Simulation summary

Calculations on the exchange reaction NiCl₂(g) + Ga(CH₃)₃(g) → Ni(CH₃)Cl(g) + Ga(CH₃)₂Cl(g) with ωB97X-D3(BJ) yield a Ni-Cl distance (reacting bond in the first reactant) of 2.07 Å, a Ni-Cl Mayer bond order (reacting bond in the first reactant) of 1.15, a Hirshfeld charge on the Ni in the first reactant of 0.41 e, a Ga-C distance (reacting bond in the second reactant) of 1.97 Å, a Ga-C Mayer bond order (reacting bond in the second reactant) of 1.03 and a Hirshfeld charge on the Ga in the second reactant of 0.52 e.
Calculations on a pair made of tin on the hafnium site and magnesium on the hafnium site in monoclinic hafnium dioxide (charge -1, spin 1/2, about C1 symmetry, nucleus: Hf with 7 O at 2.03 to 2.21 Å, 2.17 Å from the atom with the most spin) with hybrid DFT (HSE06) (remark: this charge is never the stable one) yield a net spin on the atom (in its Voronoi cell) of -0.012 electrons, a net s spin on the atom (in its PAW sphere) of -0.001 electrons, a net p spin on the atom (in its PAW sphere) of -0.001 electrons and a net d spin on the atom (in its PAW sphere) of -0.012 electrons.
Calculations on Si_Ga near the a-Al₂O₃/a-InGaZnO₄ interface (d = 0.3 Å from interface 2 into a-InGaZnO₄, local coordination 5 × O) with TASK (remark: one site in one model; the glass itself may hold the carrier; involves a charge at which the stack's own anions bond to each other; not converged with the cell's size; an unsure charge correction; the same calculation in HSE06 missed its lab check) yield a transition level above valence band of amorphous InGaZnO4 (+3/+1) of 0.02 eV.
With r2SCAN+rVV10, we obtain for the band of the umbrella of CH3 bonded to N (2 modes per cell) at the reacting site before the step N-Hf(NH2)(NEtMe)2* + NH3 → N-Hf(NH2)2(NEtMe)* + HNEtMe (earlier: Hf(NEtMe)4 binds at N-H and loses NEtMe as HNEtMe, then NH3 replaces the grafted group's NEtMe with NH2, releasing HNEtMe) on NH₂/NH-terminated β-Si₃N₄(0001) (6.0 NH₂ nm⁻², 6.0 NH nm⁻²) (slab model with a cell area of 1.5 nm²) (remark: such values missed their lab check in r2SCAN+rVV10) a harmonic wavenumber of the band's lowest mode of 1430 cm-1 and a harmonic wavenumber of the band's highest mode of 1436 cm-1.
With r2SCAN+rVV10, we obtain for the band of the C-H stretch of CH bonded to two C and Ru (4 modes per cell) at the reacting site after the step C5H5* → C5H4* + H* (earlier: Cp is adsorbed alone) on bare Ru(0001) (1.0 nm² cell) (remark: the product may have lower forms) a mean length of the stretching bonds of 1.085 Å and a Cartesian force constant between the bond's two atoms (along the bond) of 32.6 eV/Å².
With optB88-vdW//rev-vdW-DF2, we obtain for Ru/Si-terminated CsCl-type RuSi(110) precovered with 14.4 Si per nm², with SiHCl₃ adsorbed (periodic surface cell of 0.97 square nanometres) (remark: the same calculation in rev-vdW-DF2 missed its lab check on clean surfaces; an adsorbed state may be short-lived; it may split as it lands; it binds differently on the clean surface) a change in adsorption energy from the clean surface (positive if weaker) of -0.10 eV.
Calculations on 6-layer MoS₂ in AbA CaC BcB CaC AbA BcB stacking (stacking written from the bottom layer up, anion sites capitalized) with optB86b-vdW (remark: not checked against measurements; this method probably binds layers somewhat too strongly) yield an interlayer binding energy (per interface) of 25.23 meV/Å².
With hybrid DFT (HSE06), we obtain for an added As atom (bonded to 1 O at 1.80 Å and 2 N at 1.81 to 2.04 Å; 0.4 Å into the amorphous Si3N4 from the interface) at a Si dangling bond (backed by two N and one O) with As in place of the Si (charge 0; 0.4 Å into the amorphous Si3N4 from the interface) in a stack of SiO₂-covered Si₃N₄ (remark: one small model of the interface) an intrinsic-atomic-orbital (IAO) charge of As (ground state) of 1.13 e.
Calculations on diffusion of the pair of substitutional Co and a vacancy on Cu sites along the (112)[1-10] symmetric tilt grain boundary in θ-CuAl2 with DFT (r2SCAN) (remark: not checked against measurements; a path might leave an antisite behind; a lower path may exist) yield a migration barrier (along [1-10]) of 2.88 eV, a migration barrier (along [11-1]) of 2.88 eV, a migration barrier in the easiest direction minus the bulk's of 0.67 eV and a migration barrier in the easiest direction minus the bulk's, plus the segregation energy of -0.51 eV.
Calculations on Nb on Mg's site in MgO (Fm-3m) (charge 0, spin 3/2, about Oh symmetry, nucleus: Nb with 6 O at 2.21 Å, part of the defect and with the most spin) with r2SCAN on HSE06 geometries (remark: transition-metal guests' couplings missed their lab check; the orbital term is left out, and may be large; in a test radical the isotropic part was over 25% off the all-electron value) yield an axial ⁹³Nb hyperfine coupling b (A∥ = a + 2b) of 0.00 MHz.
With DFT (r2SCAN), we obtain for an unsupported Ø 0.44 nm nanowire with [0001] axial orientation, made of hexagonal titanium (Ti) (P6₃/mmc) (4 atoms per period) (remark: not checked against measurements; magnetic here, unlike the bulk, perhaps spuriously) an excess energy over the bulk crystal (0 K) of 2.309 eV/atom and an excess energy per nominal surface area (0 K) of 2.33 J/m².
With DFT (PBEsol), we obtain for rocksalt ZnO with 1 Zn replaced by Be in a supercell of 16 formula units (unstressed R3m structure, pseudo-cubic axes ordered a ≤ b ≤ c) (remark: not checked against measurements; includes local shifts around the defects) a mean polar displacement of Zn along a of 0.038 Å, a mean polar displacement of Zn along b of 0.038 Å, a mean polar displacement of Zn along c of 0.038 Å and an ionic polarization from formal charges of 17.9 μC/cm².